Computed values

Task: estimate the r²SCAN result for orthorhombic ErRu3Si2 in Imma, No. 74 (remark: 4f moments left out; the magnetic order is undecided).
Answer: largest atomic magnetic moment 0.40 μ_B, net magnetization 0.11 T, abs(P(EF)) 24 % and energy of the lowest non-ferromagnetic order relative to the ferromagnetic state 2 meV per magnetic atom

Task: estimate the r2SCAN+U+rVV10 result for orthorhombic BaCuO2 in Cmcm, No. 63.
Answer: largest atomic magnetic moment 0.55 μ_B, net magnetization 0.00 T and energy of the lowest non-ferromagnetic order relative to the ferromagnetic state -170 meV per magnetic atom

Task: estimate the r²SCAN result for rhombohedral Sc2MgMn2Ni2Cu2Sb5 in R3m, No. 160 (remark: the magnetic order is undecided).
Answer: largest atomic magnetic moment 4.12 μ_B, net magnetization 0.39 T, abs(P(EF)) 52 % and energy of the lowest non-ferromagnetic order relative to the ferromagnetic state 1 meV per magnetic atom

Task: estimate the r2SCAN+U result for MnFeTi2O6 in P1.
Answer: largest atomic magnetic moment 4.13 μ_B, net magnetization 0.00 T and energy of the lowest non-ferromagnetic order relative to the ferromagnetic state -13 meV per magnetic atom